monoclinic PdGeS4 in No. 10, at 4 GPa
functional: PBEsol+DMFT
highest long-lived on-site d-electron moment in the paramagnetic (PM) phase: 0.034 μB
largest instantaneous d-shell magnetic moment: 0.995 μB
quasiparticle mass enhancement: 1.015

tetragonal CuAuZnGeSe4 in No. 82
functional: DFT (PBEsol)
average volume per atom: 22.7 Å^3/atom

tetragonal Sn3Si7 in No. 119
functional: PET-OMAD-S (machine-learned potential)
remark: without LO-TO splitting
ω_max(Γ): 466 cm-1

rhombohedral MgCdSi2S6 in No. 146
functional: DFT (PBEsol)
longitudinal sound velocity v_l (polycrystalline): 6.121 km s⁻¹
v_t (polycrystal): 3.164 km s⁻¹
θ_D^el: 401.5 K

trigonal Pt7Ni2 in No. 162
functional: DFT (PBEsol)
density of states N(E) averaged over approximately E_F ± 0.2 eV: 1.586 states/eV per atom
spin polarization near E_F: -40.17 %
maximum local spin moment: 0.873 μB

VRh in P4/mmm
functional: DFT-LDA
remark: without LO-TO splitting
ω_max(Γ): 260 cm-1

YInO3 in Pnma, +1.5% biaxial strain in the (001) plane
functional: DFT (PBEsol)
lowest optical phonon frequency at Γ (imaginary shown as negative): 53.87 cm-1

B2 RhHf
functional: AM05
density of states N(E) averaged over approximately E_F ± 0.2 eV: 0.890 states/eV per atom
mean Fermi speed: 5.703 10⁵ m/s

orthorhombic CsRbPbBrI3 in No. 44
functional: HSE06 hybrid DFT
remark: doubtful: it includes the strain energy of another functional's geometry
energy relative to the composition-weighted average of Cs2PbBrI3 and Rb2PbBrI3 in their Immm forms: 0.668 meV per atom

tetragonal BeZn3Se4 in No. 115
functional: DFT (PBEsol)
remark: without LO-TO splitting
ω_max(Γ): 506 cm-1

Nb3Se2Te4 in P3m1
functional: optB88-vdW
average volume per atom: 27.4 Å^3/atom

tetragonal NbRh2Al3 in No. 123
functional: DFT-LDA
average volume per atom: 14.0 Å^3/atom

orthorhombic GaAl2B2N5 in No. 44
functional: SCAN
calculated bandgap: 3.12 eV

hexagonal Mg3BN3, +1.5% uniaxial strain along [1-100]
functional: mBEEF
ΔE vs. the undeformed cell: 0.983 meV per atom
σ (uniaxial, tension positive): 1.911 GPa

trigonal AlAu2Cu9 in No. 164
functional: optB88-vdW
remark: doubtful: it includes the strain energy of another functional's geometry
formation energy from the elements: -0.06 eV/atom

Ta4NbWC3 in P3m1
functional: r2SCAN meta-GGA
formation energy from the elements: -0.60 eV/atom